crystal  symmetry  functional  result
Ag3TaTe2Se2  Cmm2  r²SCAN + spin-orbit coupling  valence-band spin splitting 19 meV; α (VB spin splitting) 0.33 eV Å; conduction-band spin splitting Δc 21 meV; spin-splitting strength α in the conduction band 0.35 eV Å
C26H34Br2N2  P-1  r²SCAN + spin-orbit coupling  valence-band spin splitting 0.00 meV; α (VB spin splitting) 0.00 eV Å; conduction-band spin splitting Δc 0.00 meV; spin-splitting strength α in the conduction band 0.00 eV Å
C16H16Cl2N4  P-1  r²SCAN + spin-orbit coupling  valence-band spin splitting 0.00 meV; α (VB spin splitting) 0.00 eV Å; conduction-band spin splitting Δc 0.00 meV; spin-splitting strength α in the conduction band 0.00 eV Å
monoclinic Ba2Ti6O11N2  Cm  r²SCAN + spin-orbit coupling  valence-band spin splitting 10 meV; conduction-band spin splitting Δc 0.00 meV
trigonal Mg2SnF6  P-31m  r²SCAN + spin-orbit coupling  valence-band spin splitting 0.00 meV; α (VB spin splitting) 0.00 eV Å; conduction-band spin splitting Δc 0.00 meV; spin-splitting strength α in the conduction band 0.00 eV Å
orthorhombic Ba3GaAs3  Pnma  r²SCAN + spin-orbit coupling  valence-band spin splitting 0.00 meV; α (VB spin splitting) 0.00 eV Å; conduction-band spin splitting Δc 0.00 meV; spin-splitting strength α in the conduction band 0.00 eV Å
tetragonal Fr2RbHg2F7  I4/mmm  r²SCAN + spin-orbit coupling  valence-band spin splitting 0.00 meV; α (VB spin splitting) 0.00 eV Å; conduction-band spin splitting Δc 0.00 meV; spin-splitting strength α in the conduction band 0.00 eV Å
hexagonal KPbP  P6_3mc  r²SCAN + spin-orbit coupling  valence-band spin splitting 49 meV; conduction-band spin splitting Δc 140 meV; spin-splitting strength α in the conduction band 2.0 eV Å
monoclinic MgSn2Se4  C2  r²SCAN + spin-orbit coupling  valence-band spin splitting 34 meV; conduction-band spin splitting Δc 0.00 meV; spin-splitting strength α in the conduction band 0.06 eV Å
monoclinic C10H11ClO4S  P2_1  r²SCAN + spin-orbit coupling  valence-band spin splitting 1 meV; conduction-band spin splitting Δc 0.00 meV
monoclinic C9H11Cl2NO2  C2/m  r²SCAN + spin-orbit coupling  valence-band spin splitting 0.00 meV; α (VB spin splitting) 0.00 eV Å; conduction-band spin splitting Δc 0.00 meV; spin-splitting strength α in the conduction band 0.00 eV Å
monoclinic CsLiZrSe3  P2_1/m  r²SCAN + spin-orbit coupling  valence-band spin splitting 0.00 meV; α (VB spin splitting) 0.00 eV Å; conduction-band spin splitting Δc 0.00 meV; spin-splitting strength α in the conduction band 0.00 eV Å
C7H5Cl2NS  P21/c  r²SCAN + spin-orbit coupling  valence-band spin splitting 0.00 meV; α (VB spin splitting) 0.00 eV Å; conduction-band spin splitting Δc 0.00 meV; spin-splitting strength α in the conduction band 0.00 eV Å
monoclinic Rb3LaF6  C2/m  r²SCAN + spin-orbit coupling  valence-band spin splitting 0.00 meV; α (VB spin splitting) 0.00 eV Å; conduction-band spin splitting Δc 0.00 meV; spin-splitting strength α in the conduction band 0.00 eV Å
rhombohedral NH4PbCl3  R3  r²SCAN + spin-orbit coupling  valence-band spin splitting 0.00 meV; α (VB spin splitting) 0.07 eV Å; conduction-band spin splitting Δc 890 meV; spin-splitting strength α in the conduction band 2.8 eV Å
monoclinic HfTiRh2Bi2  Pm  r²SCAN + spin-orbit coupling  valence-band spin splitting 0.00 meV; conduction-band spin splitting Δc 0.00 meV; spin-splitting strength α in the conduction band 0.06 eV Å
monoclinic SrAg2Te2  C2/c  r²SCAN + spin-orbit coupling  valence-band spin splitting 0.00 meV; α (VB spin splitting) 0.00 eV Å; conduction-band spin splitting Δc 0.00 meV; spin-splitting strength α in the conduction band 0.00 eV Å
monoclinic C21H14O2S  P2_1  r²SCAN + spin-orbit coupling  valence-band spin splitting 0.00 meV; conduction-band spin splitting Δc 0.00 meV
tetragonal Ca3SnS4  P4/mmm  r²SCAN + spin-orbit coupling  valence-band spin splitting 0.00 meV; α (VB spin splitting) 0.00 eV Å; conduction-band spin splitting Δc 0.00 meV; spin-splitting strength α in the conduction band 0.00 eV Å
triclinic C14H17ClN2O3  P-1  r²SCAN + spin-orbit coupling  valence-band spin splitting 0.00 meV; α (VB spin splitting) 0.00 eV Å; conduction-band spin splitting Δc 0.00 meV; spin-splitting strength α in the conduction band 0.00 eV Å
orthorhombic Na3Br2Cl  Immm  r²SCAN + spin-orbit coupling  valence-band spin splitting 0.00 meV; α (VB spin splitting) 0.00 eV Å; conduction-band spin splitting Δc 0.00 meV; spin-splitting strength α in the conduction band 0.00 eV Å
orthorhombic Ba3ThSe5S2  Imm2  r²SCAN + spin-orbit coupling  valence-band spin splitting 86 meV; conduction-band spin splitting Δc 0.00 meV
rhombohedral Pb2YPaS6  R3  r²SCAN + spin-orbit coupling  valence-band spin splitting 30 meV; conduction-band spin splitting Δc 84 meV
MgScGaCl6  P-31c  r²SCAN + spin-orbit coupling  valence-band spin splitting 0.00 meV; α (VB spin splitting) 0.00 eV Å; conduction-band spin splitting Δc 0.00 meV; spin-splitting strength α in the conduction band 0.00 eV Å
rhombohedral NaTl2InBr6  R-3  r²SCAN + spin-orbit coupling  valence-band spin splitting 0.00 meV; α (VB spin splitting) 0.00 eV Å; conduction-band spin splitting Δc 0.00 meV; spin-splitting strength α in the conduction band 0.00 eV Å
orthorhombic KNaMgH4  Cmcm  r²SCAN + spin-orbit coupling  valence-band spin splitting 0.00 meV; α (VB spin splitting) 0.00 eV Å; conduction-band spin splitting Δc 0.00 meV; spin-splitting strength α in the conduction band 0.00 eV Å
monoclinic Cs2NaLi2I5  C2/m  r²SCAN + spin-orbit coupling  valence-band spin splitting 0.00 meV; α (VB spin splitting) 0.00 eV Å; conduction-band spin splitting Δc 0.00 meV; spin-splitting strength α in the conduction band 0.00 eV Å
BaSb  P-62m  r²SCAN + spin-orbit coupling  valence-band spin splitting 0.00 meV; conduction-band spin splitting Δc 0.00 meV
orthorhombic K3AlSb2  Ibam  r²SCAN + spin-orbit coupling  valence-band spin splitting 0.00 meV; α (VB spin splitting) 0.00 eV Å; conduction-band spin splitting Δc 0.00 meV; spin-splitting strength α in the conduction band 0.00 eV Å
monoclinic BaGeSiS4  P2_1/m  r²SCAN + spin-orbit coupling  valence-band spin splitting 0.00 meV; α (VB spin splitting) 0.00 eV Å; conduction-band spin splitting Δc 0.00 meV; spin-splitting strength α in the conduction band 0.00 eV Å
orthorhombic In2TiO3  Pnma  r²SCAN + spin-orbit coupling  valence-band spin splitting 0.00 meV; α (VB spin splitting) 0.00 eV Å; conduction-band spin splitting Δc 0.00 meV; spin-splitting strength α in the conduction band 0.00 eV Å
monoclinic Rb2UO2F4  C2/m  r²SCAN + spin-orbit coupling  valence-band spin splitting 0.00 meV; α (VB spin splitting) 0.00 eV Å; conduction-band spin splitting Δc 0.00 meV; spin-splitting strength α in the conduction band 0.00 eV Å